First-principles data

orthorhombic ordered Zr$_{0.5}$Ti$_{0.5}$S$_{2}$ (Imma, #74); HSE06 hybrid DFT (remark: doubtful: the cell and its end members may not have kept one structure); ΔH$_{mix}$ relative to TiS$_{2}$ (Fd-3m) and ZrS$_{2}$ (Fd-3m) 12.70 meV/atom
rhombohedral ordered Zr$_{0.75}$Ti$_{0.25}$S$_{2}$ (R-3m, #166); vdW-DF2; ΔH$_{mix}$ relative to TiS$_{2}$ (Fd-3m) and ZrS$_{2}$ (Fd-3m) 8.923 meV/atom